Computed values

tetragonal Sc$_{3}$FePd$_{2}$ [P4/mmm, #123]
functional: r2SCAN
plasma frequency: 5.35 eV
Fermi velocity v$_{F}$ (rms): 5.07 ×10⁵ m/s
bulk resistivity × electron mean free path: 10.0 ×10⁻¹⁶ Ω m²
minimum unscreened plasma frequency: 4.61 eV
maximum plasma frequency: 5.69 eV
resistivity × MFP along the best axis: 8.39 ×10⁻¹⁶ Ω m²

tetragonal SCBO [I$\bar{4}$2m, #121]
functional: r²SCAN+U
formation energy: -2.19 eV atom⁻¹

orthorhombic ordered Cs$_{0.5}$Rb$_{0.5}$C [Pnma, #62]
functional: r2SCAN
electron DOS mass m$_{de}$: 3.0 m_e
effective density of states in the conduction band at room temperature: 1.3e+20 cm⁻³
energy difference between the first and second conduction bands: 0.00 eV
hole effective mass m$_{p}$*: 3.7 m_e
m$_{dh}$*: 8.4 m_e
valence-band effective DOS at room temperature: 6.1e+20 cm⁻³

NdAg2Si2 [I4/mmm]
functional: r2SCAN
C$_{abs}$/V of a small sphere in water (400–700 nm): 16 μm²/μm³
C$_{abs}$/V of a small sphere in water (700–1350 nm): 6.6 μm²/μm³